Formula; Method; Remark; Thermochemical threshold energy at 0 K [eV]
the gas-phase dissociative electron attachment e⁻ + AsH2(NEtMe) → AsH(NEtMe) + H⁻; B2GP-PLYP-D3(BJ)//ωB97X-D3(BJ); not checked against measurements; 2.22
formation of the loosely bound complex BCl2(OH2)⁻ and a free Cl atom by DEA to BCl3(OH2) in the gas phase; CCSD(T)//ωB97X-D3(BJ); not checked against measurements; 3.27
formation of the TeOBr2⁺/O⁻ ion pair in electron collisions with free TeO2Br2 molecules; r2SCAN-D4//ωB97X-D3(BJ); not checked against measurements; 10.60
the gas-phase ion-pair formation e⁻ + Mo(allyl)(CO)2 → Mo(allyl)(CO)⁻ + CO⁺ + e⁻; B2GP-PLYP-D3(BJ)//ωB97X-D3(BJ); "not checked against measurements; a ground state's spin is unsure; spin-contaminated"; 15.04